Calculated properties

formula & symmetry & case & method & density of states within about 0.4 eV of the Fermi level [states/eV per atom] \\
\hline
GaIn$_5$P$_2$Sb$_4$ & P1, no. 1 & tin-on-indium substitution (site 3 of 5), substituted fraction x = 1/10 & PBEsol & 0.171 \\
Ta2W2S7Se & Cm & P substituting for S (site 7 of 7), 1 in 21 & rVV10 & 0.373 \\
In5NP3Sb & Cm & - & MGGAC & 0.070 \\
Ag5Al7 & P2/m & Sn substituting for Al (next to 7 Ag and 5 Al), 1 in 14 & PBEsol & 0.324 \\